First-principles data

Formula; Case; Functional; Remark; Shortest bond length O-Hf [Å]; Longest bond length O-Hf [Å]; Bond length O-Al (to the adsorbate) [Å]; Hydrogen-bond length from H to its acceptor (accepted from O) [Å]
hydroxylated monoclinic HfO2 (-111) facet with 2.3 terminal OH and 2.3 μ-OH groups per nm²; "surface O atom (bonded to 2 Hf, and to Al of the adsorbate; accepting an H bond from O; 0.6 Å below the adsorbate-free surface's top heavy atom) beside intact adsorbed AlEt3, 0.76 nm⁻² coverage"; r2SCAN+rVV10; a bond of the surface opens; 2.09; 2.17; 1.83; 1.68